Relaxed structures from a DFT study of Te on Sb's site at the Sb core of the 90° Shockley partial in AlSb (F-43m)

They can include metastable forms and reference structures, such as a clean host or a free molecule. Learned potentials proposed many of the starting structures, and made any amorphous part.

The defect in the dipole's cell (Al288Sb287Te, charge +1), relaxed in r2SCAN:
576
Lattice="21.3824 -21.4636 0.0156 23.9224 21.4636 -0.0279 0 0 17.4789" pbc="T T T"
Sb 22.249 -18.337 0.013
Al 24.75 -17.435 0.015
Sb 24.636 -14.758 0.01
Sb 17.073 -14.742 0.012
Al 19.604 -13.847 0.014
Sb 11.96 -11.17 0.024
Sb 19.565 -11.167 0.011
Al 22.093 -10.279 0.008
Sb 22.127 -7.599 0.009
Sb 29.616 -7.621 0.001
Al 32.126 -6.77 0.037
Al 9.374 -6.666 0.019
Al 17.097 -6.689 0.002
Al 24.65 -6.701 0.006
Sb 32.184 -4.089 0.008
Sb 39.465 -4.139 -0.004
Sb 9.278 -3.988 0.019
Sb 24.781 -4.02 0.004
Al 4.176 -3.118 0.014
Al 19.793 -3.125 0.002
Al 27.305 -3.111 -0.002
Sb 20.167 -0.464 -0.002
Al 1.233 0.456 0.026
Sb 23.027 3.127 -0.001
Sb 38.589 3.09 0.012
Sb 15.636 3.26 -0.007
Al 25.561 4.042 -0.001
Al 41.117 4.044 -0.009
Al 18.127 4.079 0.003
Sb 18.203 6.735 0.008
Sb 25.687 6.716 0.002
Sb 33.328 6.656 0.037
Al 20.704 7.612 0.002
Al 28.222 7.605 0.008
Al 35.873 7.585 0.004
Sb 13.212 10.246 -0.012
Sb 20.73 10.28 0.008
Sb 28.266 10.285 0.003
Al 15.715 11.107 0.025
Al 23.233 11.185 -0.003
Al 30.8 11.18 0.017
Sb 23.192 13.862 -0.005
Sb 30.773 13.864 -0.002
Al 18.198 14.66 -0.01
Al 25.703 14.762 -0.009
Sb 25.582 17.438 -0.019
Al 20.546 18.32 -0.024
Sb 3.782 -0.453 0.093
Al 8.662 0.428 0.063
Al 33.297 3.954 0.094
Sb 15.699 13.782 0.089
Al 34.665 -3.243 0.292
Al 15.098 0.67 0.319
Sb 35.257 -0.648 0.735
Al 12.733 0.658 1.402
Sb 37.899 -0.658 1.942
Sb 13.325 -3.89 2.019
Al 13.265 -6.594 2.118
Sb 31.34 -0.5 2.13
Al 26.468 0.47 2.11
Sb 11.941 3.168 2.057
Al 7.069 4.073 2.14
Al 14.385 4.144 2.15
Al 9.475 7.623 2.121
Sb 18.489 -18.318 2.194
Al 21.006 -17.416 2.198
Sb 20.875 -14.745 2.195
Sb 28.365 -14.729 2.17
Al 15.759 -13.882 2.198
Al 23.39 -13.855 2.192
Sb 15.752 -11.181 2.19
Sb 23.345 -11.18 2.189
Sb 30.825 -11.187 2.169
Al 33.343 -10.376 2.186
Al 18.294 -10.276 2.198
Al 25.854 -10.279 2.19
Al 10.697 -10.227 2.213
Sb 33.331 -7.725 2.196
Sb 18.334 -7.587 2.203
Sb 25.881 -7.606 2.187
Sb 10.71 -7.516 2.201
Al 20.878 -6.701 2.195
Al 28.391 -6.725 2.185
Sb 5.493 -3.994 2.207
Sb 21.013 -4.02 2.201
Sb 28.499 -4.046 2.177
Al 38.265 -3.296 2.206
Al 31.007 -3.174 2.207
Al 15.971 -3.067 2.161
Al 23.555 -3.111 2.186
Al 8.022 -3.041 2.243
Sb 23.911 -0.444 2.168
Al 19.044 0.444 2.219
Al 42.797 0.482 2.155
Sb 4.608 3.114 2.182
Sb 19.297 3.118 2.189
Sb 26.835 3.133 2.172
Al 37.187 3.901 2.196
Al 21.804 4.027 2.189
Al 29.411 4.006 2.183
Sb 37.136 6.618 2.18
Sb 21.927 6.702 2.188
Sb 29.505 6.693 2.186
Sb 14.451 6.788 2.185
Al 16.962 7.604 2.192
Al 24.439 7.615 2.188
Al 32.06 7.569 2.232
Sb 16.973 10.264 2.208
Sb 24.484 10.294 2.186
Sb 32.093 10.276 2.201
Al 19.471 11.154 2.191
Al 27.005 11.196 2.186
Sb 19.432 13.825 2.195
Sb 26.98 13.877 2.181
Al 21.924 14.741 2.179
Al 29.507 14.788 2.186
Sb 21.793 17.415 2.164
Al 24.287 18.331 2.161
Sb 23.929 21.002 2.171
Al 35.819 -6.875 2.314
Sb 16.552 -0.448 2.256
Al 5.106 0.459 2.252
Sb 34.537 3.037 2.325
Sb 35.807 -4.22 2.439
Sb 7.706 -0.369 2.412
Al 33.78 0.464 2.668
Sb 12.774 -0.406 3.934
Al 38.914 0.468 4.248
Sb 14.509 -7.517 4.34
Al 12.167 -3.002 4.264
Sb 27.59 -0.454 4.331
Sb 41.493 -0.459 4.276
Al 30.092 0.466 4.261
Sb 15.554 3.109 4.313
Al 41.112 4.037 4.345
Al 10.739 4.111 4.267
Sb 10.72 6.768 4.294
Sb 25.559 17.423 4.349
Al 20.551 18.338 4.347
Sb 22.257 -18.333 4.382
Al 24.759 -17.433 4.384
Sb 17.071 -14.751 4.377
Sb 24.63 -14.763 4.377
Al 19.603 -13.856 4.378
Al 27.13 -13.87 4.371
Sb 11.962 -11.182 4.389
Sb 19.569 -11.177 4.375
Sb 27.075 -11.203 4.371
Al 22.095 -10.286 4.374
Al 29.578 -10.335 4.359
Al 14.49 -10.226 4.366
Sb 29.57 -7.68 4.368
Sb 22.132 -7.608 4.372
Al 32.086 -6.901 4.379
Al 17.074 -6.655 4.385
Al 24.65 -6.703 4.37
Al 9.455 -6.54 4.391
Sb 32.09 -4.264 4.364
Sb 39.487 -4.104 4.412
Sb 17.172 -3.967 4.395
Sb 24.782 -4.027 4.364
Sb 9.484 -3.809 4.394
Al 4.146 -3.131 4.379
Al 19.762 -3.104 4.383
Al 27.302 -3.126 4.361
Sb 3.777 -0.461 4.375
Al 15.274 0.422 4.412
Al 1.255 0.464 4.355
Al 22.71 0.458 4.391
Sb 23.043 3.126 4.37
Sb 30.664 3.097 4.392
Sb 38.566 3.123 4.363
Sb 8.243 3.253 4.357
Al 18.053 4.006 4.365
Al 25.577 4.038 4.36
Sb 33.324 6.642 4.442
Sb 18.168 6.683 4.375
Sb 25.704 6.719 4.366
Al 13.214 7.632 4.367
Al 20.674 7.581 4.37
Al 28.239 7.619 4.366
Al 35.874 7.57 4.374
Sb 13.207 10.283 4.375
Sb 20.712 10.255 4.371
Sb 28.292 10.309 4.366
Al 15.724 11.099 4.403
Al 23.215 11.171 4.37
Al 30.83 11.227 4.377
Sb 23.177 13.848 4.365
Sb 30.84 13.932 4.364
Al 18.185 14.689 4.388
Al 25.687 14.749 4.361
Sb 20.155 -0.444 4.454
Al 33.288 3.938 4.511
Sb 15.714 13.75 4.45
Al 34.503 -3.303 4.616
Al 8.824 0.663 4.696
Sb 34.008 -0.681 5.146
Al 11.184 0.648 5.78
Sb 31.35 -0.671 6.311
Sb 11.913 3.162 6.434
Sb 30.829 -11.189 6.542
Sb 15.773 -11.148 6.546
Al 13.26 -6.596 6.546
Sb 13.315 -3.889 6.538
Al 30.953 -3.301 6.536
Sb 37.901 -0.508 6.476
Al 26.456 0.485 6.54
Al 42.781 0.467 6.467
Al 14.406 4.031 6.511
Al 21.791 4.014 6.549
Sb 14.436 6.7 6.532
Al 9.482 7.613 6.495
Al 24.435 7.602 6.549
Sb 26.967 13.858 6.544
Al 21.923 14.746 6.548
Al 29.491 14.761 6.543
Sb 21.805 17.425 6.534
Al 24.297 18.341 6.535
Sb 23.955 21.017 6.51
Sb 18.466 -18.33 6.56
Al 20.99 -17.43 6.566
Sb 20.863 -14.755 6.566
Sb 28.363 -14.722 6.572
Al 23.381 -13.867 6.564
Al 15.802 -13.835 6.562
Sb 23.333 -11.191 6.562
Al 18.313 -10.266 6.559
Al 25.842 -10.295 6.554
Al 33.336 -10.341 6.575
Al 10.698 -10.233 6.573
Sb 33.331 -7.688 6.585
Sb 18.351 -7.586 6.553
Sb 25.86 -7.625 6.558
Sb 10.71 -7.522 6.571
Al 35.834 -6.856 6.64
Al 28.37 -6.763 6.555
Al 20.892 -6.701 6.556
Sb 28.443 -4.098 6.556
Sb 5.464 -4.028 6.556
Sb 21.029 -4.026 6.551
Al 38.221 -3.188 6.57
Al 7.981 -3.065 6.559
Al 23.571 -3.117 6.554
Al 15.928 -3.035 6.601
Sb 23.937 -0.453 6.564
Al 4.891 0.449 6.603
Al 18.831 0.452 6.622
Sb 4.602 3.125 6.558
Sb 19.27 3.111 6.555
Sb 26.818 3.146 6.554
Al 29.378 4.037 6.552
Al 37.28 4.027 6.583
Al 7.072 4.081 6.57
Sb 21.919 6.694 6.553
Sb 29.493 6.716 6.559
Sb 37.195 6.709 6.558
Al 16.94 7.572 6.562
Al 32.044 7.598 6.598
Sb 16.965 10.237 6.585
Sb 24.478 10.281 6.551
Sb 32.087 10.295 6.568
Al 19.467 11.131 6.557
Al 27 11.179 6.55
Sb 19.441 13.798 6.556
Sb 35.81 -4.202 6.722
Sb 7.377 -0.446 6.654
Sb 34.742 3.093 6.702
Sb 16.222 -0.364 6.771
Al 35.474 0.511 7.02
Sb 11.151 -0.434 8.295
Al 11.796 -3.03 8.625
Al 30.353 0.462 8.613
Al 39.158 0.457 8.602
Al 10.751 4.095 8.631
Sb 24.636 -14.758 8.749
Al 27.124 -13.823 8.742
Sb 27.089 -11.158 8.741
Al 14.501 -10.257 8.737
Al 22.093 -10.278 8.747
Al 29.601 -10.292 8.725
Sb 14.542 -7.565 8.708
Sb 22.128 -7.598 8.749
Sb 29.618 -7.622 8.739
Al 17.097 -6.688 8.741
Al 24.651 -6.701 8.745
Sb 39.48 -4.132 8.722
Sb 17.229 -4.012 8.735
Sb 24.786 -4.02 8.745
Al 19.794 -3.124 8.74
Al 27.311 -3.113 8.737
Sb 20.167 -0.463 8.737
Sb 27.765 -0.452 8.661
Sb 41.657 -0.466 8.686
Al 22.692 0.461 8.723
Sb 8.306 3.117 8.723
Sb 23.027 3.127 8.738
Sb 30.696 3.118 8.711
Sb 15.636 3.26 8.732
Al 25.562 4.041 8.737
Al 41.117 4.046 8.732
Al 18.127 4.08 8.743
Sb 10.713 6.75 8.677
Sb 18.202 6.736 8.748
Sb 25.687 6.716 8.741
Al 13.219 7.59 8.715
Al 20.702 7.614 8.741
Al 28.223 7.604 8.746
Al 35.873 7.585 8.743
Sb 13.213 10.243 8.724
Sb 20.727 10.282 8.746
Sb 28.266 10.285 8.741
Al 23.23 11.187 8.737
Sb 23.189 13.864 8.733
Sb 30.772 13.864 8.737
Al 18.185 14.669 8.731
Al 25.7 14.762 8.731
Sb 25.579 17.438 8.723
Al 20.551 18.318 8.722
Sb 22.248 -18.337 8.753
Al 24.749 -17.435 8.754
Sb 17.074 -14.74 8.752
Al 19.605 -13.846 8.753
Sb 11.96 -11.17 8.764
Sb 19.566 -11.166 8.75
Al 32.126 -6.76 8.757
Al 9.373 -6.666 8.758
Sb 32.192 -4.082 8.762
Sb 9.277 -3.989 8.759
Al 4.174 -3.119 8.755
Sb 3.781 -0.453 8.834
Al 8.661 0.428 8.802
Al 1.232 0.455 8.765
Sb 38.59 3.095 8.754
Al 33.301 3.952 8.831
Sb 33.329 6.654 8.777
Al 15.715 11.11 8.768
Al 30.799 11.179 8.755
Sb 15.694 13.773 8.811
Al 34.707 -3.275 8.954
Al 15.098 0.671 9.058
Sb 35.248 -0.668 9.471
Al 12.733 0.658 10.141
Sb 37.892 -0.655 10.67
Sb 13.325 -3.89 10.758
Al 26.469 0.47 10.846
Sb 11.941 3.167 10.797
Sb 18.489 -18.318 10.934
Al 21.006 -17.417 10.938
Sb 20.875 -14.745 10.934
Sb 28.365 -14.728 10.909
Al 15.759 -13.882 10.937
Al 23.39 -13.855 10.932
Sb 15.752 -11.181 10.93
Sb 23.345 -11.18 10.929
Sb 30.826 -11.186 10.906
Al 33.344 -10.375 10.918
Al 18.294 -10.276 10.937
Al 25.854 -10.279 10.929
Sb 33.332 -7.724 10.92
Sb 18.334 -7.587 10.942
Sb 25.881 -7.606 10.927
Sb 10.71 -7.515 10.94
Al 20.877 -6.701 10.934
Al 28.391 -6.725 10.919
Al 13.265 -6.594 10.857
Sb 5.493 -3.994 10.947
Sb 21.013 -4.02 10.94
Sb 28.498 -4.046 10.925
Al 38.269 -3.291 10.921
Al 31.006 -3.173 10.938
Al 15.971 -3.067 10.899
Al 23.555 -3.111 10.924
Sb 31.341 -0.498 10.871
Sb 23.912 -0.444 10.907
Al 42.797 0.481 10.891
Sb 4.608 3.114 10.921
Sb 19.297 3.118 10.928
Sb 26.835 3.133 10.91
Al 37.186 3.901 10.937
Al 21.804 4.027 10.928
Al 29.41 4.006 10.919
Al 7.069 4.073 10.879
Al 14.385 4.144 10.889
Sb 37.136 6.618 10.921
Sb 21.927 6.702 10.926
Sb 29.505 6.694 10.924
Sb 14.451 6.788 10.925
Al 9.475 7.623 10.859
Al 16.963 7.602 10.934
Al 24.439 7.615 10.926
Sb 16.974 10.262 10.949
Sb 24.484 10.294 10.924
Sb 32.093 10.276 10.94
Al 19.472 11.154 10.932
Al 27.005 11.196 10.925
Sb 19.433 13.825 10.928
Sb 26.98 13.877 10.919
Al 21.925 14.741 10.92
Al 29.507 14.788 10.925
Sb 21.794 17.415 10.912
Al 24.287 18.331 10.907
Sb 23.93 21.002 10.912
Al 10.697 -10.227 10.952
Al 35.821 -6.873 11.03
Al 8.021 -3.041 10.983
Sb 16.552 -0.448 10.995
Al 19.044 0.444 10.957
Al 5.106 0.459 10.992
Al 32.06 7.57 10.97
Sb 34.536 3.037 11.068
Sb 35.812 -4.217 11.164
Sb 7.706 -0.369 11.152
Al 33.788 0.459 11.388
Sb 12.775 -0.406 12.674
Al 12.168 -3.002 13.004
Sb 41.491 -0.458 13.016
Al 30.089 0.471 12.995
Al 38.911 0.461 12.968
Al 10.74 4.112 13.006
Sb 10.721 6.77 13.032
Sb 22.258 -18.333 13.122
Al 24.76 -17.432 13.123
Sb 17.07 -14.752 13.116
Sb 24.631 -14.762 13.117
Al 19.603 -13.857 13.117
Al 27.131 -13.869 13.11
Sb 11.962 -11.181 13.129
Sb 19.568 -11.178 13.115
Sb 27.076 -11.202 13.11
Al 22.094 -10.286 13.113
Al 29.579 -10.336 13.096
Al 14.49 -10.226 13.105
Sb 29.568 -7.679 13.106
Sb 22.131 -7.609 13.112
Sb 14.509 -7.517 13.079
Al 32.086 -6.91 13.098
Al 17.073 -6.655 13.124
Al 24.649 -6.703 13.109
Al 9.455 -6.54 13.13
Sb 32.084 -4.272 13.112
Sb 39.474 -4.111 13.14
Sb 17.171 -3.967 13.133
Sb 24.777 -4.027 13.105
Sb 9.484 -3.809 13.133
Al 4.148 -3.131 13.12
Al 19.761 -3.105 13.121
Al 27.294 -3.124 13.1
Sb 3.778 -0.461 13.115
Sb 27.588 -0.452 13.071
Al 1.256 0.465 13.094
Al 22.709 0.458 13.129
Sb 15.554 3.109 13.053
Sb 23.042 3.126 13.108
Sb 30.661 3.1 13.132
Sb 38.566 3.117 13.104
Sb 8.244 3.255 13.097
Al 18.054 4.004 13.105
Al 25.577 4.038 13.098
Al 41.112 4.035 13.084
Sb 18.17 6.68 13.116
Sb 25.704 6.719 13.104
Al 13.215 7.633 13.105
Al 20.675 7.578 13.11
Al 28.238 7.62 13.105
Al 35.874 7.571 13.113
Sb 13.206 10.285 13.111
Sb 20.715 10.252 13.109
Sb 28.293 10.309 13.105
Al 15.726 11.092 13.144
Al 23.218 11.169 13.109
Al 30.83 11.228 13.115
Sb 23.181 13.846 13.103
Sb 30.84 13.933 13.103
Al 18.201 14.681 13.128
Al 25.69 14.749 13.101
Sb 25.562 17.423 13.091
Al 20.547 18.34 13.092
Sb 20.154 -0.444 13.193
Al 15.274 0.422 13.152
Al 33.282 3.943 13.246
Sb 33.323 6.646 13.182
Sb 15.722 13.755 13.17
Al 34.481 -3.271 13.279
Al 8.825 0.664 13.435
Sb 34.008 -0.676 13.891
Al 11.185 0.649 14.52
Sb 31.344 -0.665 15.051
Sb 37.89 -0.502 15.21
Al 42.782 0.468 15.204
Sb 11.914 3.163 15.173
Al 9.485 7.617 15.234
Sb 23.956 21.017 15.249
Sb 18.467 -18.33 15.299
Al 20.991 -17.43 15.305
Sb 20.864 -14.755 15.306
Sb 28.366 -14.719 15.311
Al 23.381 -13.867 15.304
Al 15.802 -13.836 15.301
Sb 23.334 -11.191 15.302
Sb 30.832 -11.183 15.281
Sb 15.772 -11.149 15.286
Al 18.312 -10.266 15.298
Al 25.842 -10.295 15.293
Al 33.343 -10.344 15.313
Al 10.698 -10.232 15.313
Sb 33.315 -7.678 15.323
Sb 18.35 -7.587 15.292
Sb 25.86 -7.625 15.297
Sb 10.71 -7.521 15.31
Al 28.37 -6.764 15.294
Al 20.89 -6.702 15.296
Al 13.26 -6.595 15.286
Sb 28.436 -4.098 15.295
Sb 5.467 -4.028 15.296
Sb 21.026 -4.027 15.291
Sb 13.315 -3.889 15.278
Al 30.94 -3.29 15.27
Al 38.279 -3.159 15.311
Al 7.983 -3.064 15.298
Al 23.566 -3.116 15.293
Al 15.928 -3.035 15.341
Sb 23.934 -0.453 15.303
Al 4.893 0.45 15.342
Al 26.452 0.487 15.279
Sb 4.604 3.127 15.298
Sb 19.271 3.109 15.294
Sb 26.816 3.148 15.294
Al 14.406 4.031 15.25
Al 21.792 4.013 15.288
Al 29.375 4.039 15.292
Al 37.282 4.026 15.321
Al 7.075 4.083 15.309
Sb 14.437 6.701 15.271
Sb 21.921 6.692 15.293
Sb 29.492 6.718 15.299
Sb 37.194 6.708 15.297
Al 16.941 7.57 15.301
Al 24.437 7.6 15.289
Al 32.042 7.601 15.338
Sb 16.968 10.236 15.324
Sb 24.48 10.279 15.291
Sb 32.086 10.297 15.308
Al 19.472 11.123 15.297
Al 27.002 11.178 15.29
Sb 19.45 13.792 15.295
Sb 26.969 13.857 15.284
Al 21.932 14.744 15.287
Al 29.493 14.761 15.283
Sb 21.803 17.423 15.274
Al 24.298 18.341 15.275
Al 35.839 -6.954 15.376
Sb 7.379 -0.445 15.393
Al 18.831 0.451 15.362
Sb 34.738 3.099 15.439
Te 35.799 -4.201 15.462
Sb 16.222 -0.365 15.51
Al 35.466 0.521 15.763
Sb 11.151 -0.433 17.034
Al 39.157 0.45 17.349
Sb 14.542 -7.565 17.448
Al 11.797 -3.03 17.364
Sb 27.76 -0.451 17.399
Sb 41.657 -0.465 17.424
Al 30.346 0.465 17.359
Al 10.751 4.097 17.371
Sb 10.714 6.752 17.417
Al 27.125 -13.822 17.482
Sb 27.09 -11.157 17.481
Al 14.501 -10.257 17.476
Al 29.603 -10.293 17.467
Sb 17.228 -4.013 17.475
Al 22.691 0.462 17.463
Sb 8.307 3.118 17.462
Sb 30.694 3.119 17.45
Al 13.22 7.59 17.455
